Q: What does PBEsol on rescaled r2SCAN geometries give for a free-standing wire, 0.63 nm across and running along [100], of ditantalum silicide in I4/mcm, no. 140 (12-atom Ta8Si4 repeat unit) (remark: this method missed its lab check on elements' work functions)?
A: The Φ is 3.90 eV.

Q: What does LAK on r2SCAN geometries give for Fd-3m diamond doped to a level of 5.5×10²¹/cm³ by replacing 3.12% of its C with Ga (without spin-orbit coupling, periodic arrangement of neutral dopant atoms, undoped bulk r2SCAN cell dimensions) (remark: not checked against measurements; its carriers are neither clearly free nor bound; the valence band edge is ill-defined)?
A: The ⟨E⟩ of the Ga p level in the valence band w.r.t. the valence band top is -0.40 eV, the bottom of the Ga p level in the valence band (above the valence band edge) is -0.66 eV, the highest energy of the Ga p-derived level in the valence band, above the VBM is -0.04 eV, the filling fraction of the Ga p level lying in the VB is 100 % and the share on Ga of the Ga p level in the valence band is 28 %.

Q: What does ωB97M-V/SMD//B3LYP-D4 give for the aqueous cleavage of the Si-C bond of Si(OSiH3)2(OH)-CH3 (a cluster model of a low-k organosilicate) by F⁻ with NH4⁺ (3 further explicit waters, etchant at 1 mol/L, its parts already together, direct path with no adduct) (remark: this method missed its lab check)?
A: The ΔG_RC relative to isolated reactants (T = 25 °C) is 20.0 kJ/mol, the relative free energy of the transition state with respect to the separated reactants, Si-F forms, Si-C breaks and H transfers, 25 °C is 175.6 kJ/mol and the ΔG of the product complex vs. separated reactants (25 °C) is -61.1 kJ/mol.

Q: What does HSE06 give for a pair made of interstitial H and Se incorporated on the As sublattice in cubic gallium monoarsenide (charge +1, spin 1/2, about C3v symmetry, nucleus: Ga with 1 H at 1.69 Å and 3 As at 2.42 Å, 3.45 Å from the atom with the most spin) (remark: this charge is never the stable one)?
A: The N↑ − N↓ in the atom's Voronoi cell is 0.127 electrons, the atomic s spin population ρ_s (PAW sphere) is 0.027 electrons, the local p-channel spin population (PAW-sphere projection) is 0.190 electrons and the d-projected spin magnetization within the atom's PAW sphere is 0.017 electrons.

Task: estimate the LDA on r2SCAN+rVV10 geometries result for a free-standing (0001) film of 6 cation layers cut from wurtzite (P63mc) ZnO (2×2 cell, with 2 × (OH⁻ added on the positive face and H⁺ added on the negative face) per 36 Å² cell) (remark: not checked against measurements; the bare film is only metastable).
Answer: total-energy change per pair of compensating surface charges, relative to the bare film, with H2O consumed (negative if favored) -2.645 eV

Task: estimate the PBEsol with a finer k-mesh on r2SCAN+rVV10 geometries result for the short-circuited WN/wz-Al0.86Sc0.14N/WN heterostructure (N-terminated electrodes, all layers (0001)-oriented) (8-cation-layer monodomain film, minority cations ordered in zigzag chains, sharp interfaces, NiAs-structure WN electrodes strained to the film lattice) (remark: the same calculation in r2SCAN+rVV10 missed its lab check; an electrode reconstructed; includes any change in the interface's bonding).
Answer: change in the interfacial barrier E_C − E_F on ferroelectric switching (P away from minus toward the electrode) -0.32 eV

Q: What does HSE06 (partly with r2SCAN force constants) + T-matrix and Boltzmann transport give for Si incorporated on the In sublattice in wurtzite indium mononitride in P6_3mc, no. 186 (defect charge +1, conc. 1E20 cm-3, w/o free-carrier scattering, directional avg.) (remark: the same calculation in r2SCAN missed its lab check on dopants that give free carriers; the defect's scattering is probably a little low)?
A: The LTC at room temperature with a 20 nm boundary MFP is 9.87 W/mK, the LTC at room temperature with a 100 nm boundary MFP is 21.1 W/mK and the LTC at room temperature with a 1000 nm boundary MFP is 40.5 W/mK.

Task: estimate the G0W0@ωB97X-D3(BJ)//ωB97X-D3(BJ) result for gaseous SiMe3(hfac) (name: (hexafluoroacetylacetonato)trimethylsilane) (remark: not checked against measurements).
Answer: negative of the energy of occupied level 28 relative to vacuum, counted from the highest, degenerate levels grouped 24.8 eV, negative of the energy of occupied level 29 relative to vacuum, counted from the highest, degenerate levels grouped 26.1 eV, negative of the energy of occupied level 30 relative to vacuum, counted from the highest, degenerate levels grouped 33.0 eV, negative of the energy of occupied level 31 relative to vacuum, counted from the highest, degenerate levels grouped 38.4 eV and negative of the energy of occupied level 32 relative to vacuum, counted from the highest, degenerate levels grouped 41.2 eV